DFT results

Q: What does PET-OMat-S (machine-learned potential) give for NiCuAl3 [Imm2] (remark: doubtful: it relaxed to a cell whose proportions differ from the given one's by over 8%)?
A: The average volume per atom is 13 A^3/atom.

Task: estimate the DFT (PBEsol) result for WIr5 [Amm2].
Answer: average volume per atom 14 A^3/atom

Task: estimate the SevenNet-0 (machine-learned potential) result for ScHf2VC4 [P2/m] (-4.5% biaxial strain in the (010) plane).
Answer: average volume per atom 11 A^3/atom

Q: What does PET-OMat-S (machine-learned potential) give for MnPd9Au2 [P4/mmm]?
A: The average volume per atom is 16 A^3/atom.